Calculated properties

La₂Rh₅Cu₂In [P4/mbm]
functional: DFT-r2SCAN
unscreened plasma energy of free electrons: 2.79 eV
least unscreened plasma energy over polarisations: 2.38 eV
lowest plasmon: 10.51 eV
plasmonic quality −ε1/ε2 at 633 nm: 0.16
sunlight absorbed by an opaque piece: 42 %
daylight through a 10 nm film: 26 %

Ta₆NiAl₂ [P-62m]
functional: DFT-r2SCAN
unscreened plasma energy of free electrons: 3.18 eV
least unscreened plasma energy over polarisations: 1.62 eV
lowest plasmon: 20.14 eV
sunlight absorbed by an opaque piece: 43 %
daylight through a 10 nm film: 18 %
width of hyperbolic range: 0.00 eV

AcC₂ [I4/mmm]
functional: DFT-r2SCAN
unscreened plasma energy of free electrons: 5.68 eV
least unscreened plasma energy over polarisations: 5.20 eV
lowest plasmon: 3.10 eV
width of clear window above plasmon: 1.08 eV
plasmonic quality −ε1/ε2 at 633 nm: 5.6
sunlight absorbed by an opaque piece: 21 %

erbium monosilicide (ErSi) [Pnma]
functional: DFT-r2SCAN
unscreened plasma energy of free electrons: 3.77 eV
least unscreened plasma energy over polarisations: 2.47 eV
lowest plasmon: 15.38 eV
sunlight absorbed by an opaque piece: 52 %
daylight through a 10 nm film: 29 %
width of hyperbolic range: 0.21 eV

MgTa₃Ru₄ [I4/mmm]
functional: DFT-r2SCAN
unscreened plasma energy of free electrons: 3.39 eV
least unscreened plasma energy over polarisations: 2.34 eV
lowest plasmon: 15.73 eV
sunlight absorbed by an opaque piece: 46 %
daylight through a 10 nm film: 15 %
width of hyperbolic range: 0.00 eV

Sc₂Ir₄AlSi₃ [P-4m2]
functional: DFT-r2SCAN
unscreened plasma energy of free electrons: 3.91 eV
least unscreened plasma energy over polarisations: 3.14 eV
lowest plasmon: 20.57 eV
sunlight absorbed by an opaque piece: 45 %
daylight through a 10 nm film: 28 %
width of hyperbolic range: 0.00 eV

LaNiSi [P-6m2]
functional: DFT-r2SCAN
unscreened plasma energy of free electrons: 4.10 eV
least unscreened plasma energy over polarisations: 2.08 eV
lowest plasmon: 13.60 eV
plasmonic quality −ε1/ε2 at 633 nm: 0.06
sunlight absorbed by an opaque piece: 41 %
daylight through a 10 nm film: 36 %

Ta₄RhIr₃ [Pmmm]
functional: DFT-r2SCAN
unscreened plasma energy of free electrons: 7.12 eV
least unscreened plasma energy over polarisations: 6.91 eV
sunlight absorbed by an opaque piece: 38 %
daylight through a 10 nm film: 19 %
width of hyperbolic range: 0.00 eV
mean interband ε2 from 800 to 2500 nm: 14

Mg₄GaSn₂ [I4/mmm]
functional: DFT-r2SCAN
unscreened plasma energy of free electrons: 4.62 eV
least unscreened plasma energy over polarisations: 3.43 eV
lowest plasmon: 12.65 eV
plasmonic quality −ε1/ε2 at 633 nm: 0.37
sunlight absorbed by an opaque piece: 30 %
daylight through a 10 nm film: 15 %

LaSc₅Ru₆ [Immm]
functional: DFT-r2SCAN
unscreened plasma energy of free electrons: 4.26 eV
least unscreened plasma energy over polarisations: 3.38 eV
lowest plasmon: 11.61 eV
sunlight absorbed by an opaque piece: 41 %
daylight through a 10 nm film: 29 %
width of hyperbolic range: 0.00 eV

Y₂Se [P-3m1]
functional: r2SCAN+rVV10
unscreened plasma energy of free electrons: 1.62 eV
least unscreened plasma energy over polarisations: 1.43 eV
lowest plasmon: 11.90 eV
sunlight absorbed by an opaque piece: 58 %
daylight through a 10 nm film: 42 %
width of hyperbolic range: 0.00 eV

LaNb₂N₃ [Immm]
functional: DFT-r2SCAN
unscreened plasma energy of free electrons: 4.37 eV
least unscreened plasma energy over polarisations: 3.32 eV
lowest plasmon: 14.01 eV
sunlight absorbed by an opaque piece: 48 %
daylight through a 10 nm film: 30 %
width of hyperbolic range: 0.00 eV

Ba₂PtGa [R3m]
functional: r2SCAN+rVV10
unscreened plasma energy of free electrons: 2.65 eV
least unscreened plasma energy over polarisations: 1.62 eV
lowest plasmon: 6.43 eV
plasmonic quality −ε1/ε2 at 633 nm: 0.65
sunlight absorbed by an opaque piece: 46 %
daylight through a 10 nm film: 48 %

MgPd2Bi [P4/mmm]
functional: DFT-r2SCAN
unscreened plasma energy of free electrons: 5.55 eV
least unscreened plasma energy over polarisations: 5.07 eV
lowest plasmon: 10.68 eV
plasmonic quality −ε1/ε2 at 633 nm: 0.40
sunlight absorbed by an opaque piece: 35 %
daylight through a 10 nm film: 25 %

Gd₂Be₂GeSi [P-6m2]
functional: DFT-r2SCAN
unscreened plasma energy of free electrons: 3.75 eV
least unscreened plasma energy over polarisations: 3.27 eV
lowest plasmon: 15.74 eV
sunlight absorbed by an opaque piece: 54 %
daylight through a 10 nm film: 27 %
width of hyperbolic range: 0.00 eV

L12 Zr₃Al
functional: DFT-r2SCAN
unscreened plasma energy of free electrons: 3.71 eV
lowest plasmon: 16.14 eV
sunlight absorbed by an opaque piece: 38 %
daylight through a 10 nm film: 18 %
mean interband ε2 from 800 to 2500 nm: 50